HSE gives Cu4Zn2Si2Te7Se (P1, No. 1) a Cu2ZnSiTe4–Cu2ZnSiSe4 mixing energy (P1 endmembers as reference) of 9.384 meV/atom.
r²SCAN gives Cu4Zn2Si2TeSe7 (P1, No. 1) a Cu2ZnSiTe4–Cu2ZnSiSe4 mixing energy (P1 endmembers as reference) of 8.687 meV/atom.
rSCAN predicts that Cu2ZnSiTe2Se2 (P1, No. 1) (remark: doubtful: it includes the strain energy of another functional's geometry) has a Cu2ZnSiTe4–Cu2ZnSiSe4 mixing energy (P1 endmembers as reference) of 14.54 meV/atom.